Calculated properties

Q: What does HSE give for monoclinic MgCd2HgTe4 in Pm (at a pressure of 6 GPa)?
A: The calculated direct band gap is 1.597 eV.

Task: estimate the HSE result for rhombohedral lithium aluminum disulfide (LiAlS2) in R-3m.
Answer: calculated direct band gap 4.088 eV

Q: What does r²SCAN give for Mg3Hg4S5Se2 in R3m?
A: The calculated direct band gap is 0.550 eV.

Task: estimate the r2SCAN+SOC result for monoclinic Mg2BeHg3Se3Te3 in Cm.
Answer: calculated direct band gap 0.364 eV

Task: estimate the LDA result for trigonal TiSn2S3Se3 in P3m1 (remark: doubtful: the gap is so narrow that the bands may be crossed or inverted).
Answer: calculated direct band gap 0.258 eV

Task: estimate the GGA-PBEsol result for orthorhombic Rb2Na2HfTe4 in C222.
Answer: calculated direct band gap 1.864 eV

Task: estimate the r²SCAN result for RbK2ReO4 in I-4.
Answer: calculated direct band gap 2.532 eV

Task: estimate the BEEF-vdW result for rhombohedral ZrTeHBr in R3m.
Answer: calculated direct band gap 1.771 eV

Q: What does HISS+SOC give for rhombohedral MgHg2ZnSe4 in R3m (+0.8% [0001] uniaxial strain)?
A: The calculated direct band gap is 1.163 eV, the strain energy per atom is 0.390 meV per atom and the σ (uniaxial, tension positive) is 0.599 GPa.

Task: estimate the HSE06+D3(BJ) result for trigonal Zr3PtSe8 in P-3m1 (remark: doubtful: the gap is so narrow that the bands may be crossed or inverted).
Answer: calculated direct band gap 1.098 eV

Task: estimate the GGA-PBEsol result for NaCaLuH6 in P-6 (at 10 GPa).
Answer: calculated direct band gap 3.479 eV

Task: estimate the DD-RSH-CAM result for trigonal scandium oxysulphide (Sc2O2S) in P-3m1.
Answer: calculated direct band gap 4.454 eV